Calculated properties

Crystal  Space group  Case  measured  Method  Remark  Result
holmium orthochromite  No. 62  temperature: 300  -  Boltzmann equation in the hybrid HSE06  without scattering by spins  mean phonon thermal conductivity at 300 K from Boltzmann transport with the HSE06 hybrid functional 9.08 W m⁻¹ K⁻¹; κL along the lowest-κ direction at 300 K (HSE06, BTE) 8.62 W m⁻¹ K⁻¹; κL,max/κL,min at 300 K (HSE06, BTE) 1.12
zinc-blende CdSe  F-43m  temperature: 300  CdSe (P63mc): thermal conductivity = 0.063 W/(cm K) (300 K)  Boltzmann equation in the hybrid HSE06  -  mean phonon thermal conductivity at 300 K from Boltzmann transport with the HSE06 hybrid functional 10.28 W m⁻¹ K⁻¹; κL along the lowest-κ direction at 300 K (HSE06, BTE) 10.28 W m⁻¹ K⁻¹; κL,max/κL,min at 300 K (HSE06, BTE) 1.00; average fractional linewidth Γ/ω at T = 300 K from the HSE06 phonon BTE 2.80 %; coherence fraction κC/κL at 300 K (HSE06, BTE) 1.00 %
Sc₂SiS  No. 166  temperature: 300  -  Boltzmann equation in the hybrid HSE06  without scattering by electrons; metallic, and in good metals electrons carry most of the heat; the lattice part leaves out scattering by electrons, so may be too high  mean phonon thermal conductivity at 300 K from Boltzmann transport with the HSE06 hybrid functional 14.47 W m⁻¹ K⁻¹; phonon thermal conductivity κph at 300 K in the direction of poorest heat conduction, calculated with HSE06 14.35 W m⁻¹ K⁻¹; κL,max/κL,min (HSE06, 300 K) 1.03
Lu2WO6  P212121  temperature: 300  -  Boltzmann equation in the hybrid HSE06  -  mean phonon thermal conductivity at 300 K from Boltzmann transport with the HSE06 hybrid functional 2.81 W m⁻¹ K⁻¹; κL along the lowest-κ direction at 300 K (HSE06, BTE) 2.64 W m⁻¹ K⁻¹; κL,max/κL,min at 300 K (HSE06, BTE) 1.11; average fractional linewidth Γ/ω at T = 300 K from the HSE06 phonon BTE 2.66 %; coherence fraction κC/κL at 300 K (HSE06, BTE) 15.06 %
CaScO(BO₃)  No. 62  temperature: 300  -  Boltzmann equation in the hybrid HSE06  -  mean phonon thermal conductivity at 300 K from Boltzmann transport with the HSE06 hybrid functional 3.17 W m⁻¹ K⁻¹; κL along the lowest-κ direction at 300 K (HSE06, BTE) 2.42 W m⁻¹ K⁻¹; κL,max/κL,min at 300 K (HSE06, BTE) 1.72; average fractional linewidth Γ/ω at T = 300 K from the HSE06 phonon BTE 4.73 %; coherence fraction κC/κL at 300 K (HSE06, BTE) 21.53 %
CaGa₄O₇  No. 15  temperature: 300  -  Boltzmann equation in the hybrid HSE06  -  mean phonon thermal conductivity at 300 K from Boltzmann transport with the HSE06 hybrid functional 8.44 W m⁻¹ K⁻¹; κL along the lowest-κ direction at 300 K (HSE06, BTE) 7.12 W m⁻¹ K⁻¹; κL,max/κL,min at 300 K (HSE06, BTE) 1.54; average fractional linewidth Γ/ω at T = 300 K from the HSE06 phonon BTE 1.19 %; coherence fraction κC/κL at 300 K (HSE06, BTE) 5.40 %
NbO(AsO₄)  No. 85  temperature: 300  -  Boltzmann equation in the hybrid HSE06  -  mean phonon thermal conductivity at 300 K from Boltzmann transport with the HSE06 hybrid functional 8.02 W m⁻¹ K⁻¹; κL along the lowest-κ direction at 300 K (HSE06, BTE) 4.45 W m⁻¹ K⁻¹; κL,max/κL,min at 300 K (HSE06, BTE) 2.20; average fractional linewidth Γ/ω at T = 300 K from the HSE06 phonon BTE 1.50 %; coherence fraction κC/κL at 300 K (HSE06, BTE) 4.00 %
Al₂GeS  No. 122  temperature: 300  -  Boltzmann equation in the hybrid HSE06  -  mean phonon thermal conductivity at 300 K from Boltzmann transport with the HSE06 hybrid functional 16.13 W m⁻¹ K⁻¹; κL along the lowest-κ direction at 300 K (HSE06, BTE) 15.95 W m⁻¹ K⁻¹; κL,max/κL,min at 300 K (HSE06, BTE) 1.03; average fractional linewidth Γ/ω at T = 300 K from the HSE06 phonon BTE 0.75 %; coherence fraction κC/κL at 300 K (HSE06, BTE) 1.43 %
nickel(II) tungstate  No. 13  temperature: 300  -  Boltzmann equation in the hybrid HSE06  without scattering by spins  mean phonon thermal conductivity at 300 K from Boltzmann transport with the HSE06 hybrid functional 7.77 W m⁻¹ K⁻¹; κL along the lowest-κ direction at 300 K (HSE06, BTE) 5.68 W m⁻¹ K⁻¹; κL,max/κL,min at 300 K (HSE06, BTE) 1.85
CuMgV₂O₇  No. 9  temperature: 300  -  Boltzmann equation in the hybrid HSE06  without scattering by spins  mean phonon thermal conductivity at 300 K from Boltzmann transport with the HSE06 hybrid functional 2.12 W m⁻¹ K⁻¹; κL along the lowest-κ direction at 300 K (HSE06, BTE) 1.63 W m⁻¹ K⁻¹; κL,max/κL,min at 300 K (HSE06, BTE) 1.61
K₂SiN₂  No. 72  temperature: 300  -  Boltzmann equation in the hybrid HSE06  -  mean phonon thermal conductivity at 300 K from Boltzmann transport with the HSE06 hybrid functional 7.17 W m⁻¹ K⁻¹; κL along the lowest-κ direction at 300 K (HSE06, BTE) 1.15 W m⁻¹ K⁻¹; κL,max/κL,min at 300 K (HSE06, BTE) 16.74; average fractional linewidth Γ/ω at T = 300 K from the HSE06 phonon BTE 3.51 %; coherence fraction κC/κL at 300 K (HSE06, BTE) 4.47 %
NaSb₃O₄Br₂  No. 38  temperature: 300  -  Boltzmann equation in the hybrid HSE06  -  mean phonon thermal conductivity at 300 K from Boltzmann transport with the HSE06 hybrid functional 1.81 W m⁻¹ K⁻¹; κL along the lowest-κ direction at 300 K (HSE06, BTE) 0.79 W m⁻¹ K⁻¹; κL,max/κL,min at 300 K (HSE06, BTE) 2.96; average fractional linewidth Γ/ω at T = 300 K from the HSE06 phonon BTE 6.43 %; coherence fraction κC/κL at 300 K (HSE06, BTE) 20.06 %